Simulation summary

SiGe5O12 (P1) was studied in HSE06 (remark: doubtful: it includes the strain energy of another functional's geometry), where its energy relative to the composition-weighted average of SiO2 and GeO2 in their C2/c forms equals 5.021 meV/atom.